DFT results

HCO adsorbed on CoSi(100) exposing both Co and Si atoms was studied in RPBE//rev-vdW-DF2 (remark: the same calculation in rev-vdW-DF2 missed its lab check; some starts fell apart, so it may be short-lived), where its E_form (ref. CH4(g), H2O(g), H2(g)) equals 1.78 eV.
An O atom (bonded to 1 In and 2 Zn; to 1 In and 3 Zn without the defect; 3.53 Å from the defect) at interstitial H (charge +1; as a hydroxyl; nearest metals Zn at 2.6 Å, Ga at 2.7 Å, In at 2.7 Å, Zn at 2.7 Å and Zn at 2.8 Å) in amorphous InGaZnO4 generated with a cooling rate of 270 K/ps was studied in LAK on r2SCAN geometries (remark: such values missed their lab check; a learned potential made the glass), where its ¹⁷O quadrupole coupling constant (C_Q) equals 3.96 MHz.